Calculated properties

- amorphous In-Ga-O with In:Ga = 1:5, O atom (bonded to 1 In and 2 Ga; 2.68 Å from the defect) at an O vacancy holding one H (charge +1; as H on metal; the missing O was bonded to 3 Ga; nearest metals Ga at 1.8 Å, Ga at 2.2 Å, Ga at 2.3 Å, Ga at 2.8 Å and Ga at 3.4 Å): HSE06 on r2SCAN geometries (remark: such values missed their lab check; a learned potential made the glass) quadrupole coupling C_Q of ¹⁷O 5.73 MHz
- gas-phase reaction MoO(NMe2)4 → MoO(NMe2)3 + NMe2: a collision-limit estimate on PBE0-D3(BJ) (remark: not checked against measurements) log10 of an upper bound on the high-pressure rate constant in s⁻¹ (200 °C) 5.8, log10 of an upper bound on the high-pressure rate constant in s⁻¹ (300 °C) 8.3, log10 of an upper bound on the high-pressure rate constant in s⁻¹ (400 °C) 10.0
- layered hexagonal GaN doped with 33.3 cat% Yb, held flat, stress-free, one quasi-random Ga32Yb16N48 cell: DFT (LDA) (remark: not checked against measurements) lattice constant a 3.490 Å, lattice constant c 4.645 Å
- reaction H₂O₂ + SiH(GeH₃)₂(SiH₃) → H₂O + SiH(GeH₃)(SiH₃)(OGeH₃) in aqueous solution, undissociated molecules at 1 mol/L in pure water, no explicit solvent: ωB97M-V/C-PCM//B3LYP-D4 (remark: checked against only a few measurements) Gibbs energy of reaction at 25 °C -403.2 kJ/mol
- the reaction MoO2Br2* + BH2* → MoO2Br* + BH2Br* on Mo(110): RPBE//rev-vdW-DF2 activation barrier from the separately adsorbed reactants 1.03 eV
- Pbca-phase Hf₀.₅Zr₀.₅O₂:Ge (Ge on 6.25% of cation sites) containing uncompensated vacancies on 1.56% of O sites, stress-free, one quasi-random Hf15Zr15Ge2O63 cell: HSE06 on r2SCAN+rVV10 geometries (remark: not checked against measurements) energy relative to the polar Pca21 phase -0.7 meV per formula unit
- nickel palladium telluride NiPd₂Te₂ [Ibam, No. 72], r2SCAN structure, axes c < a < b: hybrid DFT (HSE06) product ρλ of resistivity and mean free path (constant mean free path, along a) 18.6 ×10⁻¹⁶ Ω m², product ρλ of resistivity and mean free path (constant mean free path, along b) 15.3 ×10⁻¹⁶ Ω m², product ρλ of resistivity and mean free path (constant mean free path, along c) 18.5 ×10⁻¹⁶ Ω m², product ρλ of resistivity and mean free path (constant mean free path, from the conductivity's mean over directions) 17.3 ×10⁻¹⁶ Ω m²
- the gas-phase reaction AsH2(SH) → AsH2 + SH: PBE0-D3(BJ) (remark: not checked against measurements) bond dissociation enthalpy at 298 K 256.0 kJ/mol, reaction entropy at 298 K and 1 bar 139 J/(mol K)
- aqueous conversion of [Ti(SO4)2(H2O)4] (pentagonal bipyramidal, singlet, ligand bound by 3 sulfuryl O) to [Ti(HSO4)2(OH)2(H2O)2] (octahedral, singlet, ligand bound by 2 sulfuryl O, protonated at sulfuryl O ×2), balanced by liquid water; ligand, in any protonation state: sulfate: ωB97M-V/SMD//B3LYP-D4 with 12 explicit outer waters and a learned potential's vibrations (remark: not checked against measurements; unsure by about 10 kJ/mol) standard Gibbs energy change at 25 °C 37.0 kJ/mol
- GeCl₄ adsorbed on the clean Ru(0001) surface, coverage 0.99 per nm², reacted: split into GeCl (on Ru) and 3 × Cl (on Ru), 3 Ge-Cl bonds opened: r2SCAN+rVV10 nonlocal dispersion term of the adsorption energy -0.81 eV
- aluminum oxide Al₂O₃, recoil event initiated on the aluminum sublattice, corundum structure, bonded to 6 O, 190-atom cell at 0 K, kicked along [1 -0.12 -0.88 -0.05], 38° from pointing at a bonded neighbour, on a line that passes 0.8 Å from the Al atom 2.7 Å ahead, one trajectory after a recoil of 81 eV: r2SCAN molecular dynamics kinetic energy of the struck atom (at 36.03 fs) 0.10 eV, kinetic energy of the struck atom (at 53.93 fs) 0.33 eV, kinetic energy of the struck atom (at 81.34 fs) 0.20 eV, kinetic energy of the struck atom (at 121.72 fs) 0.91 eV, kinetic energy of the struck atom (at 180.77 fs) 0.62 eV, kinetic energy of the struck atom (at 271.66 fs) 0.03 eV
- uncovered Si₀.₅Ge₀.₅(001) growth surface with 2×1 surface symmetry, reaction BH3(g) → BH2* + H* (dissociative adsorption) at the two atoms of one dimer (bare Si and bare Si), 2.46 nm² cell: r2SCAN+rVV10 (remark: one random arrangement of the alloy) B-Si distance at the transition state (a bond that the reaction forms) 1.97 Å, H-Si distance at the transition state (a bond that the reaction forms) 1.52 Å, B-H distance at the transition state (a bond that the reaction breaks) 1.96 Å, lower bound on the transition state's imaginary frequency 264 cm-1